DFT results

Calculations on the band of the bend of CH bonded to two C and Hf (mixed with the C-C stretch of CH bonded to two C and Hf; the 3rd highest in wavenumber of 5 such; 2 modes per cell) at the reacting site before the step O-H* + O-Hf(C5H5)(NMe2)2* → (O)2Hf(C5H5)(NMe2)* + HNMe2 (earlier: HfCp(NMe2)3 binds at O-H and loses NMe2 as HNMe2) on amorphous SiO₂ with 4.1 OH/nm² (slab model with a cell area of 1.5 nm²) with rev-vdW-DF2 (remark: not checked against measurements; one small patch, and a learned potential made the glass) yield an infrared intensity per cell for polarization perpendicular to the surface of 6.8 km/mol.

With rev-vdW-DF2, we obtain for the band of the Si-Cl stretch of Cl bonded to Si (2 modes per cell) at the reacting site after the step SiH2Cl2(g) → SiH2Cl* + Cl* (at the two atoms of one dimer (bare Si and bare Sn)) on otherwise H-terminated Si(001)-2×1 (slab model with a cell area of 2.4 nm²) (remark: not checked against measurements; the product may have lower forms) an infrared intensity per cell for polarization perpendicular to the surface of 35 km/mol.

Calculations on the band of the antisymmetric deformation of CH3 bonded to Si (4 modes per cell) at the reacting site after the step N-H* + SiMe3(NMe2) → N-SiMe2(NMe2)* + CH4 on β-Si3N4(0001) with 6.0 NH2 and 6.0 NH per nm² (1.5 nm² cell) with r²SCAN+rVV10 (remark: not checked against measurements; the product may have lower forms) yield an infrared intensity per cell for polarization perpendicular to the surface of 1.3 km/mol.

Calculations on the band of the O-H stretch of hydrogen-bonded OH bonded to two Hf (the lower in wavenumber of 2 such; one mode per cell) at the reacting site after the step O-H* + MoO2Cl2 → O-MoO2Cl* + HCl on hydroxylated monoclinic HfO2(-111), with 2.3 terminal OH and 2.3 bridging OH per nm² (1.3 nm² cell) with rev-vdW-DF2 (remark: not checked against measurements; the product may have lower forms) yield an infrared intensity per cell for polarization perpendicular to the surface of 20 km/mol.

With rev-vdW-DF2, we obtain for the band of the bend of OH bonded to two Al (mixed with the rock of CH3 bonded to Si; the lower in wavenumber of 2 such; 2 modes per cell) at the reacting site after the step O-H* + SiMe2(NMe2)2 → O-SiMe2(NMe2)* + HNMe2 on hydroxylated α-Al₂O₃(0001) (15.3 bridging OH/nm²) (slab model with a cell area of 1.4 nm²) (remark: not checked against measurements; the product may have lower forms; less sure, as it couples to atoms that were held) an infrared intensity per cell for polarization perpendicular to the surface of 18 km/mol.